rhombohedral TlLu15Bi16O48 (thallium lutetium bismuth oxide) (space group R3) by r2SCANh -> magnetization M 0.00 μB/atom
rhombohedral Ba2La2Bi2Sb (barium lanthanum bismuth antimonide) (space group R-3m) by r2SCAN+rVV10 (remark: the magnetic order is undecided) -> magnetization M 0.14 μB/atom
rhombohedral Cs2RbMg3F9 (cesium rubidium magnesium fluoride) (space group R-3m) by r2SCAN+rVV10 -> magnetization M 0.00 μB/atom
cubic AlSb (aluminum antimonide) (space group Pm-3n) by r2SCAN+rVV10 -> magnetization M 0.00 μB/atom
monoclinic BaGaN3TaY (space group P21/m) by DFT-PBEsol -> magnetization M 0.00 μB/atom
ilmenite-type CuO3V (space group R-3) by r2SCAN+rVV10 -> magnetization M 0.00 μB/atom
Ti2ZnN (space group P-3m1) by revTPSS (remark: the magnetic order is undecided) -> magnetization M 0.07 μB/atom
CsTlTe2 (space group I4/mcm) by r2SCAN+rVV10 -> magnetization M 0.00 μB/atom